Simulation summary

substitutional Mo at the Al site of the Σ5 (310)[001] symmetric tilt grain boundary in CsCl-type RhAl, one solute per 0.84 nm² of boundary area / RPBE (remark: not checked against measurements) / solute binding energy at the most stable site relative to a substitutional site in bulk RhAl, negative if bound -1.19 eV